r²SCAN+D3(BJ) gives Bi3SbS4F4 in #6 a highest Γ-point phonon frequency of the simulation cell of 345.2 cm^-1.
r2SCAN predicts that Ag2ZnSnS4 in #82 has a highest Γ-point phonon frequency of the simulation cell of 339.6 cm^-1.
r2SCAN predicts that MgZnSi2P4 in #8 has a highest Γ-point phonon frequency of the simulation cell of 507.1 cm^-1 and a formation energy referenced to the Cm phases of MgSiP2 and ZnSiP2 of 11.96 meV/atom.
PBEsol predicts that ZnTe has a highest Γ-point phonon frequency of the simulation cell of 181.1 cm^-1.
r2SCAN gives ordered TaAs0.5P0.5 in #8 a highest Γ-point phonon frequency of the simulation cell of 400.5 cm^-1.
HSE06 predicts that MgCdSi2Sb3As in #1 has a highest Γ-point phonon frequency of the simulation cell of 365.1 cm^-1 and a formation energy referenced to the I-4 phases of MgCdSi2As4 and MgCdSi2Sb4 of 11.81 meV/atom.
PBEsol gives CaC2 in #136 a highest Γ-point phonon frequency of the simulation cell of 1907 cm^-1.
PET-OMat-S (machine-learned potential) predicts that ZrTiNbPd in #35 has a highest Γ-point phonon frequency of the simulation cell of 244.4 cm^-1.
MACE-MPA-0 (machine-learned potential) gives MoFe2Si in #139 a highest Γ-point phonon frequency of the simulation cell of 318.6 cm^-1.
r²SCAN+D3(BJ) predicts that Al2SeSH2 in #1 has a highest Γ-point phonon frequency of the simulation cell of 4368 cm^-1.
r2SCAN gives Sr2BiBr in #166 a highest Γ-point phonon frequency of the simulation cell of 133.0 cm^-1.
PBEsol predicts that BiTaO4 in #13 has a highest Γ-point phonon frequency of the simulation cell of 749.2 cm^-1.
LDA gives RbCdCl2Br in #123 a highest Γ-point phonon frequency of the simulation cell of 283.9 cm^-1.
SevenNet-l3i5 (machine-learned potential) gives Pd2B in I4/mcm a highest Γ-point phonon frequency of the simulation cell of 372.7 cm^-1.
SOGGA predicts that In3GaAs2P2 in Pmm2 has a highest Γ-point phonon frequency of the simulation cell of 333.6 cm^-1 and a formation energy referenced to the Pmm2 phases of In3GaP4 and In3GaAs4 of 5.098 meV/atom.
r2SCAN gives La6BiAsO12 in #148 a highest Γ-point phonon frequency of the simulation cell of 497.4 cm^-1.
PET-OMat-S (machine-learned potential) gives SrMnGe in #129 a highest Γ-point phonon frequency of the simulation cell of 264.4 cm^-1.
r2SCAN gives Cs2KRbSeS in #24 a highest Γ-point phonon frequency of the simulation cell of 156.4 cm^-1 and a formation energy referenced to the P-4m2 phases of Cs2KRbS2 and Cs2KRbSe2 of 1.950 meV/atom.
HSE06+D3 predicts that MgCdAt4 in I41/a has a highest Γ-point phonon frequency of the simulation cell of 272.4 cm^-1 and a formation energy referenced to the P42/nmc phases of MgAt2 and CdAt2 of 0.324 meV/atom.
PBEsol gives ordered Hg0.75Zn0.25Te in #38 a highest Γ-point phonon frequency of the simulation cell of 162.5 cm^-1.
PBEsol gives Ga4NSb2As in I-42m a highest Γ-point phonon frequency of the simulation cell of 497.1 cm^-1.
SevenNet-l3i5 (machine-learned potential) gives CeZrPd2Sb2 in #12 (uniaxial strain ε = +1.5% along [11-20]) a highest Γ-point phonon frequency of the simulation cell of 169.2 cm^-1, an energy difference ΔE with respect to the unstrained lattice of 1.432 meV/atom and a uniaxial stress (tension positive) of 1.381 GPa.
SevenNet-l3i5 (machine-learned potential) gives Hf2Zr4Ni3Ru3 in I4/mmm a highest Γ-point phonon frequency of the simulation cell of 195.9 cm^-1.
rVV10 gives GaTe in #8 a highest Γ-point phonon frequency of the simulation cell of 263.6 cm^-1.